Task: estimate the PBEsol result for Hg7Se5Te2 in R3m.
Answer: shear modulus (Hill average) 13.83 GPa, Young's modulus (Hill average) 37.85 GPa, elastic constant C11 71.26 GPa, elastic constant C12 38.39 GPa, elastic constant C13 33.87 GPa and elastic constant C33 77.39 GPa

Q: What does M11 give for ordered Ga₀.₂₅Al₀.₇₅As₀.₇₅Sb₀.₂₅ in Pmm2?
A: The calculated band gap is 5.75 eV.

Task: estimate the r2SCAN result for MoIr5 in Cmmm.
Answer: formation energy -0.22 eV/atom

Q: What does HSE06 give for In3Al4Sb7 in R3m?
A: The volume is 31.7 Å³/atom.

Task: estimate the PBEsol+D3(BJ)+U result for SnZn₄Se₅ (tin zinc selenide) in I4̄m2.
Answer: hole mass (harmonic mean over directions) 1.137 m_e

Q: What does r2SCAN+D3(BJ)-ATM give for Zr₃Te₂ (zirconium telluride) in I4/mmm?
A: The density of states within about 0.4 eV of the Fermi level is 0.551 states/eV per atom.

Q: What does LDA give for TaB4 in P63/mmc?
A: The volume is 8.4 Å³/atom.

Q: What does PET-OMAD-S (machine-learned potential) give for PbCdSn2Se4 in P2/m (-0.8% biaxial strain in the (001) plane)?
A: The volume is 25.7 Å³/atom.

Task: estimate the LDA result for Al₂GaB₂N₅ in Cm.
Answer: calculated band gap 2.97 eV

Q: What does r2SCAN+D3(BJ) give for GaAsSiTe in P3m1?
A: The formation energy is -0.17 eV/atom.

Task: estimate the LDA (VWN) result for the Lu-Cu-Ga compound LuCu₄Ga in Cmmm.
Answer: density of states within about 0.2 eV of the Fermi level 0.456 states/eV per atom

Q: What does HSE06 give for the Ta-Hf-W compound Ta₂HfW₃ in Cmmm?
A: The formation energy is 0.08 eV/atom.